DFT results

Task: estimate the DFT-r2SCAN result for the (111) surface of Ni2AuAl [P4/mmm] (remark: on (111), O next to Al, H to Al and Ni).
Answer: r2SCAN H₂O* dissociation barrier 0.48 eV and r2SCAN TS energy for H₂O dissociation relative to the gas-phase molecule and clean surface -0.023 eV

Q: What does DFT-r2SCAN give for the (101̄0) facet of AsCNb₂ MAX phase (remark: on (10−10), O next to Nb, H to As)?
A: The r2SCAN H₂O* dissociation barrier is 0.80 eV, the adsorption energy ΔE_ads of H₂O dissociated into neighboring fragments, calculated with r2SCAN is -0.99 eV and the r2SCAN TS energy for H₂O dissociation relative to the gas-phase molecule and clean surface is -0.114 eV.

Task: estimate the DFT-r2SCAN result for the (116) facet of Ga₂Hf [I4₁/amd, No. 141] (remark: on (116), O next to Hf, H to Ga and Hf).
Answer: r2SCAN H₂O* dissociation barrier 0.56 eV and r2SCAN TS energy for H₂O dissociation relative to the gas-phase molecule and clean surface -0.386 eV

Q: What does DFT-r2SCAN give for the (111) facet of τ-B₆Co₂₃ (remark: on (111), next to Co)?
A: The r2SCAN H₂O* dissociation barrier is 0.75 eV, the energy barrier for dissociating gaseous H₂O on the surface (r²SCAN) is 0.11 eV, the adsorption energy ΔE_ads of H₂O dissociated into neighboring fragments, calculated with r2SCAN is -1.01 eV and the r2SCAN TS energy for H₂O dissociation relative to the gas-phase molecule and clean surface is 0.105 eV.